A neutral Hg-on-Ge antisite (Hg_Ge) in V6HgGe (space group Pm-3, No. 200) (32-atom cell) was studied in DFT (PBEsol), where its N(E) within ~0.4 eV of E_F equals 1.288 states/eV per atom and its max. atomic spin moment m_s equals 0.000 μB.

Within DFT (PBEsol), MgCdZn2Ge2O8 (space group Imm2, No. 44) is found to have an average electron effective mass of 0.24 mₑ.

Within DFT (PBE), fluorite strontium fluoride (110) (12.0 Å film) is found to have an E_vac − E_VBM of 6.02 eV. In experiments on SrF2 (Fm-3m), the ionisation energy is 10.96 eV (printed as work function, Fermi energy plus half the gap).

Within PBEsol+D3, a Bi substitutional on Te (Bi_Te) (2-fold site) in Sb2STe2 (space group C2/m, No. 12) (25% Bi) is found to have a N(E) within ~0.4 eV of E_F of 0.204 states/eV per atom.

A neutral Cd-on-Zn antisite (Cd_Zn) in MgCd2ZnS4 (space group P3m1, No. 156) (under +0.5% of biaxial strain in the (0001) plane, 32-atom cell, from the pure elements) was studied in DFT-LDA (remark: doubtful: it includes the strain energy of another functional's geometry), where its defect formation enthalpy ΔH_f equals 0.23 eV.

A Si substitutional on B (Si_B) (site 1 of 3) in B3Al4NAs6 (space group Cm, No. 8) (1 in 9) was studied in r2SCAN meta-GGA (remark: doubtful: it includes the strain energy of another functional's geometry), where its energy of substitution equals 0.36 eV.

A F substitutional on O (F_O) in TiO2 (titania) (space group P3121, No. 152) (1 in 18) was studied in DFT (PBE), where its energy of substitution equals 0.71 eV.

The (10-10) surface of MoN (space group P63/mmc) (4.9 Å film) was studied in DFT (PBEsol), where its N(E) within ~0.2 eV of E_F equals 0.533 states/eV per atom.